At the r2SCAN+U level, Fe3O4 (ferroferric oxide) (space group P4_1) shows a density ρ of 5.11 g/cc and a ΔE vs. competing phases of -33 meV atom⁻¹. As measured, Fe3O4 (Fd-3m) has a density of 5.2 g/cm³ (293 K).

According to r2SCAN+rVV10, Sb2Te3 (antimony(III) telluride) (space group P6_3mc) has a magnetization M of 0.0 μB/atom.

At the PBEsol level, a (114)-oriented Ta4O surface (space group I4/mmm) shows a specific surface energy of 2.2 J m-2.

At the r²SCAN level, CdGe3Te4 (space group R3m) shows an average volume per atom of 28 Å³/atom.

At the G0W0@r2SCAN level, MoY2O6 (space group Ccce) (start: r²SCAN, carriers: holes) (remark: or more) shows a one-shot GW effective mass of holes in the heaviest direction of 50 m_e.

At the r2SCAN+rVV10 level, Na2CdBr4 (space group Cmmm) shows a density ρ of 4.01 g/cc, a ΔE vs. competing phases of 5 meV atom⁻¹ and a cohesive energy (E_coh) of 2.83 eV/atom.

According to rev-vdW-DF2, BiPbAsS (space group R3m) has a magnetization M of 0.0 μB/atom.

According to r²SCAN, NaBiS2 (sodium bismuth sulfide) (space group C2/c) (remark: without LO-TO splitting) has an ω_max(Γ) of 232 cm-1.

According to r2SCAN+U, Ti6FeSbO16 (space group Pmmm) (remark: without LO-TO splitting) has an ω_max(Γ) of 804 cm-1.

According to r²SCAN, Pd4Si (space group Cmmm) has a density ρ of 9.95 g/cc, a ΔE vs. competing phases of 20 meV atom⁻¹, a cohesive energy (E_coh) of 4.69 eV/atom and a DOS at the Fermi level of 0.37 per eV per atom. When Pd4Si (amorphous) is measured, the density is 10.3 g/cm³ (298 K).

At the r²SCAN level, the (101) surface of Mg6GeSb (space group P4/nmm) shows a specific surface energy of 0.7 J m-2.

According to r²SCAN, Al7O23P5 (space group C2) has a compression modulus of 41 GPa.